With LAK on r2SCAN geometries, we obtain for an O atom (bonded to 2 In and 1 Zn; 3.87 Å from the defect) at an O vacancy (charge 0; the missing O was bonded to 3 In; nearest metals In at 1.8 Å, In at 2.3 Å, In at 2.3 Å, Ga at 3.6 Å and Zn at 3.6 Å) in underdense amorphous InGaZnO4 of density 5.53 g/cm³ (remark: such values missed their lab check; a learned potential made the glass) a NQCC C_Q for ¹⁷O of 3.39 MHz.

With r2SCAN, we obtain for an O atom (bonded to 2 In, 1 Ga and 1 Zn; 2.50 Å from the defect) at an O vacancy (charge 0; the missing O was bonded to 2 In and 2 Zn; nearest metals In at 1.7 Å, Zn at 2.1 Å, In at 2.2 Å, Zn at 2.6 Å and Ga at 3.2 Å) in amorphous In-Ga-Zn oxide (In:Ga:Zn = 3:1:1) (remark: such values missed their lab check; a learned potential made the glass) a NQCC C_Q for ¹⁷O of 4.11 MHz and a η (EFG) of 0.79.